{"compound": "InFeY", "space_group": "C2/m", "method": "vdW-DF-cx", "average DOS within approximately ±0.2 eV of the Fermi level [states/eV per atom]": 0.832, "spin polarization P close to the Fermi level [%]": -19.61, "largest on-site spin moment [μ_B]": 1.806}
{"compound": "AlCo3Rh3Ta", "space_group": "Amm2", "system": "applied [001]–[010] shear of +0.75%", "method": "AM05", "average DOS within approximately ±0.2 eV of the Fermi level [states/eV per atom]": 0.993}
{"compound": "Cu5CoPd3Pt", "space_group": "Pmm2", "method": "PBEsol", "average DOS within approximately ±0.2 eV of the Fermi level [states/eV per atom]": 0.874, "spin polarization P close to the Fermi level [%]": -42.36, "largest on-site spin moment [μ_B]": 1.802}
{"compound": "NbPt2S4Te2", "space_group": "C2/m", "method": "r2SCAN+rVV10", "average DOS within approximately ±0.2 eV of the Fermi level [states/eV per atom]": 0.532}
{"compound": "NiCo3", "space_group": "P-6m2", "method": "rSCAN", "average DOS within approximately ±0.2 eV of the Fermi level [states/eV per atom]": 0.764, "⟨v_F⟩ [10⁵ m/s]": 3.716, "spin polarization P close to the Fermi level [%]": -66.90, "largest on-site spin moment [μ_B]": 1.807}
{"compound": "Pd8Hf", "space_group": "I4/mmm", "method": "r2SCAN+SOC", "average DOS within approximately ±0.2 eV of the Fermi level [states/eV per atom]": 0.862}
{"compound": "SnAg3Sr4", "space_group": "Pmm2", "system": "biaxial ε_∥ = +2%, (001) plane", "method": "r2SCAN", "average DOS within approximately ±0.2 eV of the Fermi level [states/eV per atom]": 0.696, "avg. in-plane stress (+ = tension) [GPa]": 0.968}
{"compound": "PtTlF3", "space_group": "Pm-3m", "method": "BLYP", "average DOS within approximately ±0.2 eV of the Fermi level [states/eV per atom]": 0.297, "VRH shear modulus G [GPa]": 11.38, "polycrystalline Young's modulus (Hill) [GPa]": 32.29, "single-crystal elastic constant C11 [GPa]": 94.42, "single-crystal elastic constant C12 [GPa]": 51.69, "single-crystal elastic constant C44 [GPa]": 7.26}
{"compound": "Mg2SiGe2", "space_group": "R3m", "method": "r2SCAN", "average DOS within approximately ±0.2 eV of the Fermi level [states/eV per atom]": 0.321}
{"compound": "PtCo4Mn", "space_group": "P2/m", "system": "ε_[100] = +1.5%, uniaxial", "method": "PBEsol", "average DOS within approximately ±0.2 eV of the Fermi level [states/eV per atom]": 0.955, "spin polarization P close to the Fermi level [%]": -43.24, "largest on-site spin moment [μ_B]": 2.786, "strain energy per atom [meV atom⁻¹]": 2.483, "applied uniaxial stress (σ > 0 for tension) [GPa]": 4.625}
{"compound": "Ti3Si5Ge", "space_group": "C2", "system": "-2.25% uniaxial strain along [100]", "method": "HSE06", "average DOS within approximately ±0.2 eV of the Fermi level [states/eV per atom]": 0.320, "strain energy per atom [meV atom⁻¹]": 7.722, "applied uniaxial stress (σ > 0 for tension) [GPa]": -7.832}
{"compound": "Ni2CoSe4", "space_group": "C2/m", "system": "biaxial ε_∥ = +1%, (010) plane", "method": "PBEsol", "average DOS within approximately ±0.2 eV of the Fermi level [states/eV per atom]": 0.638, "strain energy per atom [meV atom⁻¹]": 1.503, "avg. in-plane stress (+ = tension) [GPa]": 1.587}